At the r²SCAN+rVV10 level, the reaction O-H* + Ru(chd)(CO)3 → O-Ru(CO)3(chd·H)* (Ru(chd)(CO)3 = tricarbonyl(1,3-cyclohexadiene)ruthenium) on amorphous HfO2 film surface with an areal OH density of 6.7/nm² (lateral cell area: 1.19 nm²) (remark: not checked against measurements; includes a surface proton's move; one patch of a glass that a learned potential made) shows an energy of the adsorbed products relative to the separated reactants of 0.65 eV.
At the rev-vdW-DF2 level, the decomposition of surface-bound NH3 to surface-bound NH2 and H on Mo(110) with 1.8 coadsorbed CH2CHCH2 per nm² (simulation cell of 1.12 nm² in the surface plane) (remark: not checked against measurements) shows a reaction energy for separately adsorbed reactants and products of -0.98 eV.
According to rev-vdW-DF2//r²SCAN+rVV10, the reaction Mo(CO)6 → Mo(CO)5* + CO* at a full inhibitor layer of hexanethiol (bound by HexSH → C6H13S* + ½ H2; 6.1 per nm²), less one molecule per cell, on bare W(110) (1.48 nm² cell) (remark: not checked against measurements; the reference layer relaxed to a lower form) has an energy of the adsorbed products relative to the separated reactants of -0.71 eV.
At the rev-vdW-DF2 level, the bond scission of adsorbed CH3N(CH3)CH2CHN(CH2)CH2 that gives CH2CHN(CH2)CH2* and N(CH3)2* on the Si-terminated (111) surface of NiSi2 (remark: not checked against measurements) shows a reaction energy for separately adsorbed reactants and products of -0.79 eV.
According to rev-vdW-DF2, the decomposition of the HCl adsorbate to Cl and H adatoms on cobalt (0001) (remark: not checked against measurements) has a reaction energy for separately adsorbed reactants and products of -1.83 eV.
According to rev-vdW-DF2, the reaction cyclo[CH2CH2CHCHCH]* → CpH* + H* on Si-terminated TiSi(210) (axes b < c < a) (remark: not checked against measurements) has a reaction energy for separately adsorbed reactants and products of 0.14 eV.
At the rev-vdW-DF2//r²SCAN+rVV10 level, the reaction EtOH → OEt* + H* (by O-H scission, opening one of the surface's Si-O bonds; EtOH = ethanol) on methylated amorphous SiO2 (a model of SiOCH), with 2.8 Si-CH3 and 1.4 OH per nm² (1.45 nm² cell) (remark: not checked against measurements; one patch of a glass that a learned potential made; the slab may have a lower form) shows an energy of the adsorbed products relative to the separated reactants of -0.62 eV.
According to rev-vdW-DF2//r²SCAN+rVV10, the reaction O-H* + Ru(cymene)(chd) → O-Ru(chd)(cymene·H)* (Ru(cymene)(chd) = (1,3-cyclohexadiene)(p-cymene)ruthenium) on amorphous TiO2 film surface with an areal OH density of 4.1/nm² (lateral cell area: 1.46 nm²) (remark: not checked against measurements; one patch of a glass that a learned potential made) has an energy of the adsorbed products relative to the separated reactants of -0.77 eV.